First-principles data

| compound | case | method | remark | result |
|---|---|---|---|---|
| amorphous In-Ga-O with In:Ga = 1:5 | O atom (of a hydroxyl; neighbours Ga at 2.03 Å (which has 3 O), Ga at 2.05 Å (5 O), Ga at 2.18 Å (5 O); H at 0.987 Å; 0.99 Å from the defect) at interstitial H (charge -1; as a hydroxyl; nearest metals Ga at 2.5 Å, Ga at 2.5 Å, Ga at 2.6 Å, Ga at 2.6 Å and Ga at 3.0 Å) | LAK ΔSCF on r²SCAN geometries | a learned potential made the glass; metals trap two of the electrons, and in HSE06 such forms are almost never as stable as charge +1; without the cell's charged background, about 0.2 eV higher per unit of positive charge | O 1s core-level shift (CLS) from the mean O binding energy in the pristine film 1.43 eV |
| gaseous AlMe2(OPh) | name: dimethyl(phenoxo)aluminium | binary-encounter-Bethe (BEB) theory on G0W0 levels//ωB97X-D3(BJ) | not checked against measurements | electron energy at the ionization cross section maximum 72 eV |
| clean (10-10) face of GaN | reaction NH3(g) → NH2* + H* (dissociative adsorption; NH2 goes to the Ga atom and H to the N atom) at two top atoms that face each other across a trough (bare Ga and bare N), 1.32 nm² surface cell | rev-vdW-DF2//r²SCAN+rVV10 | not checked against measurements | reactant adsorption energy (negative if bound) -1.51 eV; reaction energy from separated reactants to product -1.52 eV |
| amorphous In-Ga-Zn oxide (In:Ga:Zn = 2:1:2) | Ga atom (bonded to 4 O; 3.44 Å from the defect) at an O vacancy holding one H (charge +1; as H on metal; the missing O was bonded to 2 In and 1 Zn; nearest metals In at 2.1 Å, Zn at 2.5 Å, Zn at 2.6 Å, In at 2.7 Å and Zn at 3.2 Å) | HSE06 on r²SCAN geometries | such values missed their lab check; a learned potential made the glass | ⁷¹Ga QCC (C_Q) 15.1 MHz |
| pristine Cu(111) slab | band of the antisymmetric Cu-O stretch of O bonded to three Cu (2 modes per cell) at the reacting site after the step MoO2Cl2 → MoOCl2* + O*, cell area 0.9 nm² | GGA-PBEsol | such values missed their lab check in r2SCAN+rVV10; the product may have lower forms | intensity-weighted centroid of the harmonic frequencies 431 1/cm |
| gas-phase oxidative addition of CH3CH2I to Ni(PF3)3 to form Ni(C2H5)I(PF3)3 | - | r²SCAN-D4//ωB97X-D3(BJ) | the same calculation in ωB97M-V missed its lab check on transition metals' reaction enthalpies; the path may end in a higher isomer of the product | H(products) − H(reactants) at 298 K -74.8 kJ mol⁻¹ |
| amorphous Ga-Zn-O with Ga:Zn = 2:1 | Ga atom (bonded to 4 O at 1.82 to 1.88 Å), melt-quench model no. 7, without defects | r²SCAN with semicore states | such values missed their lab check; a learned potential made the glass | ⁷¹Ga QCC (C_Q) 15.4 MHz |
| amorphous indium gallium zinc oxide with an atomic ratio of In:Ga:Zn = 5:1:3 | O atom (bonded to 2 In and 2 Zn; 3.39 Å from the defect) at an O vacancy holding two H (charge 0; as two H on metals; the missing O was bonded to 2 In, 1 Ga and 1 Zn; nearest metals Zn at 2.1 Å, Ga at 2.1 Å, In at 2.2 Å, In at 2.3 Å and In at 3.4 Å) | r²SCAN | not checked against measurements; a learned potential made the glass; with the core hole its sign may differ | initial-state O 1s core-level binding energy shift relative to the O average in the defect-free film 0.29 eV; defect-induced initial-state shift in the O 1s binding energy of the same atom 0.05 eV |